Calculated properties

LaCr2SiGeC [P4mm] / rev-vdW-DF2 / magnetic moment: 0.3 Bohr magnetons per atom
Ta2Co [I4/mcm] / r2SCAN meta-GGA / N(E) within ~0.4 eV of EF: 0.868 states/eV per atom / highest phonon frequency at q = 0 for the cell used in the calculation: 326.6 cm⁻¹
ReCoGe [P63/mmc] / r2SCAN meta-GGA / ΔEf: 0.3 eV/atom
NbAu [P4/nmm] / r2SCAN meta-GGA / D_calc: 13.61 g/cc / average nearest-neighbor distance: 2.857 Å / unit-cell edge length a: 2.857 Å / unit-cell edge length c: 8.666 Å / average nearest-neighbor distance at the 12-coordinate Nb site: 2.935 Å